Calculated properties

| Compound | Symmetry | Method | E_f [eV/atom] |
|---|---|---|---|
| Sr2Mg2SiGe | Pmc21 | MACE-MPA-0 (machine-learned potential) | -0.48 |
| intermetallic Pd₂Co₃In₃ | P6̄2m | DFT-PBEsol | 0.06 |